Compound; Symmetry; Case; Functional; Remark; Result
Mg2Zn3SeS4; #119; lithium incorporated on the zinc sublattice (LiZn), site 4e at 0 0 0.41; r²SCAN with HSE06 band edges; -; emission width at 300 K (electron capture at charge 0) 0.41 eV
C; #227; palladium hopping between interstitial positions, diamond-cubic, neutral; HSE06 hybrid DFT; -; migration barrier (in all three dimensions) 3.88 eV
NiPd2; #139; (101) facet, a half layer of Ni termination above Pd; r2SCAN meta-GGA; -; outer atoms move out from slab middle (Ni) -0.25 Å
CsSbF6; #148; hydrogen interstitial (H(i)); r²SCAN with HSE06 band edges; further charges may be stable; "transition level above valence band (+1/0) 5.56 eV; transition level below conduction band (+1/0) 2.29 eV; transition level above valence band (0/-1) 5.89 eV; transition level below conduction band (0/-1) 1.96 eV"
CoRu; #51; calcium dissolved at low concentration; r2SCAN meta-GGA; "it replaces Ru; with a chemical potential of 0.0 eV for the replaced atom"; heat of solution from its element 1.92 eV
ZrNiGe; #62; (101) facet, Ge termination above Zr; r2SCAN meta-GGA; -; surface energy 1.88 J/m2
TiGe2O6; #15; native titanium interstitial (Ti(i)); r²SCAN with HSE06 band edges; further charges may be stable; "zero phonon line (electron capture at charge +4) 3.03 eV; relaxation energy (electron capture at charge +4) 0.78 eV; mean phonon energy (electron capture at charge +4) 68 meV; lower bound on the Huang Rhys factor (electron capture at charge +4) 11.4; classical barrier to nonradiative capture (electron capture at charge +4) 1.63 eV; emission peak if radiative (electron capture at charge +4) 2.25 eV"
NiPt3; P4/mmm; (100) surface, ending in half a plane of Pt over NiPt; r2SCAN meta-GGA; -; tensile surface stress averaged over directions 1.4 N/m
BaAl4O7; #62; chlorine incorporated on the oxygen sublattice (ClO), site 8d at 0.11 0.61 0.65, in the growth that favours it most; r²SCAN with HSE06 band edges; further charges may be stable; "formation energy with Fermi level at valence band top (charge +1) -2.92 eV; formation energy with Fermi level at valence band top (charge -1) 8.50 eV"
NaCuZr2F11; #2; (001) facet, a half layer of Na termination above F; r2SCAN meta-GGA; -; outer atoms move out from slab middle (Na) -0.31 Å
Sr2Mn2SnO8; #12; (100) facet, Sr termination above 4 O, from the bulk band edges; r²SCAN+U; -; ionization energy 2.70 eV
ordered Ba1.5Ca0.5Si; #72; native barium interstitial (Ba(i)); r²SCAN with HSE06 band edges; further charges may be stable; "transition level above valence band (+2/+1) 0.33 eV; transition level below conduction band (+2/+1) 0.01 eV; transition level above valence band (+1/0) 0.34 eV; transition level below conduction band (+1/0) 0.00 eV"
CdAlSbTe; #160; magnesium incorporated on the aluminum sublattice (MgAl), in the growth that favours it most; r²SCAN+rVV10 with HSE06 band edges; -; "formation energy with Fermi level at valence band top (charge 0) 1.30 eV; formation energy with Fermi level at valence band top (charge -1) 1.35 eV"
Sm2CoScO6; #14; -; r2SCAN meta-GGA; -; energy of formation -3.19 eV/atom
In2AlN3; Cmc21; (110) surface, ending in N over In, from the bulk band edges; HSE06 hybrid DFT; -; electron affinity 3.98 eV
2H delafossite CuAlO2; -; neutral copper vacancy (VCu), Cu-rich; r2SCAN meta-GGA; -; "unrelaxed formation energy 1.50 eV; change of net moment 1 μB"